Crystal	Symmetry	Functional	Result
C9H11CdClN6O	P-1, #2	r2SCAN+rVV10	hole mass 10° off the ab-plane normal 16 m_e; hole effective mass mh* at 17° from [100] 43 m_e
Sr3Al2O5Cl2	P2_12_12_1, #19	r²SCAN	effective mass of holes in the c direction 13 m_e; b-axis hole mass mh,b 17 m_e; hole effective mass along the a axis 26 m_e
Co3Fe(PO4)4	Pm	r2SCAN+U	b-axis hole mass mh,b 4.7 m_e; hole eff. mass (3° from [10−1]) 6.7 m_e; hole mass 23° off the bc-plane normal 12 m_e
KB3H8	P21/m	r²SCAN	b-axis hole mass mh,b 1.5 m_e; [101] hole mass 1.7 m_e; hole eff. mass (3° from [10−1]) 8.5 m_e
Ba3Si4P6	P2_1/m, #11	r²SCAN	effective mass of holes at 2° to the c-axis 0.51 m_e; b-axis hole mass mh,b 0.53 m_e; hole mass 2° off the bc-plane normal 0.74 m_e
Cs2TlCaCl5	P4/mmm, #123	r2SCAN+rVV10	m* of holes parallel to the (001) plane 1.2 m_e; effective mass of holes in the c direction 2.2 m_e
AcSiBO5	P3121	r²SCAN	m* of holes parallel to the (001) plane 12 m_e; effective mass of holes in the c direction 0.63 m_e
Hg3TeS2F6	P-3m1	r2SCAN+rVV10	m* of holes parallel to the (001) plane 1.3 m_e; effective mass of holes in the c direction 4.8 m_e
Na3AsBr6	P2_1/c, #14	r2SCAN+rVV10	hole mass 3° off the ab-plane normal 1.9 m_e; hole effective mass mh* at 3° from [100] 5.5 m_e; b-axis hole mass mh,b 13 m_e
RbScTi2O6	C2/c	r²SCAN	hole mass 6° off the bc-plane normal 2.7 m_e; b-axis hole mass mh,b 7.5 m_e; effective mass of holes at 6° to the c-axis 10 m_e
Cs2Rb3NpO6	C2/m, #12	r²SCAN	b-axis hole mass mh,b 2.6 m_e; hole mass 16° off the bc-plane normal 2.9 m_e; effective mass of holes at 16° to the c-axis 6.2 m_e
PbAlPuO6	P-31c	r²SCAN	m* of holes parallel to the (001) plane 2.1 m_e; effective mass of holes in the c direction 1.1 m_e
Mn(CO3)(SO4)	P21/m	r2SCAN+U+rVV10	hole mass 2° off the bc-plane normal 4.2 m_e; effective mass of holes at 2° to the c-axis 30 m_e
Li2CaUSe4	P2/m, #10	r²SCAN	b-axis hole mass mh,b 0.67 m_e; effective mass of holes in the c direction 8.3 m_e
Ba3Si2B6O16	P-1, #2	r²SCAN	hole mass 43° off the ab-plane normal 6.4 m_e; mh* (29° from b*) 15 m_e; hole effective mass mh* at 28° from [100] 27 m_e
PbAsO2F	Cmcm, #63	r²SCAN	b-axis hole mass mh,b 0.44 m_e; effective mass of holes in the c direction 4.4 m_e; hole effective mass along the a axis 5.3 m_e
Ag2TeS	P21	r²SCAN	effective mass of holes in the c direction 0.54 m_e; b-axis hole mass mh,b 0.72 m_e; hole effective mass along a* 0.85 m_e
CdGaIO6	P-31c	r²SCAN	m* of holes parallel to the (001) plane 5.0 m_e; effective mass of holes in the c direction 3.9 m_e
Ra2VCl6	P2_1/c, #14	r2SCAN+U+rVV10	b-axis hole mass mh,b 3.5 m_e; hole effective mass along the a axis 3.7 m_e
InGa7O12	P-1, #2	r²SCAN	hole eff. mass (4° from [1−11]) 2.2 m_e; hole eff. mass (17° from [11−1]) 8.5 m_e; hole eff. mass (17° from [1−1−1]) 16 m_e
Li3ScIn2O6	C2/m, #12	r²SCAN	hole eff. mass (5° from [101]) 1.1 m_e; b-axis hole mass mh,b 2.4 m_e; hole eff. mass (4° from [10−1]) 3.0 m_e
Hg2PdF4	Immm, #71	r2SCAN+rVV10	effective mass of holes in the c direction 0.45 m_e; b-axis hole mass mh,b 1.3 m_e; hole effective mass along the a axis 7.1 m_e
(H3O)TcO4	P1, #1	r2SCAN+rVV10	hole eff. mass (19° from [01−1]) 3.7 m_e; hole mass mh at 9° off the b-axis 5.9 m_e; hole mass 7° off the bc-plane normal 16 m_e
PbLaO2Cl	P2_1/m, #11	r²SCAN	hole effective mass mh* at 18° from [100] 1.2 m_e; b-axis hole mass mh,b 2.5 m_e; hole mass 18° off the ab-plane normal 3.4 m_e